Computed values

When Sb substituting for Si (site 2 of 2) in GeSi5N8 [I-4] (1 in 10) is calculated with RPBE (remark: doubtful: the moment doesn't fit the electron count, so bands are partly filled on this k-mesh), the calculated widest gap near the Fermi level is 1.238 eV and the calculated gap between filled and empty levels is 0.000 eV.
When substitutional Ga on the Si site (GaSi) (site 2 of 2) in Hf1 O8 Si2 Zr1 [I-4m2, tetragonal] (substitution level 1/8) is calculated with LDA, the calculated widest gap near the Fermi level is 4.760 eV and the calculated gap between filled and empty levels is 0.000 eV.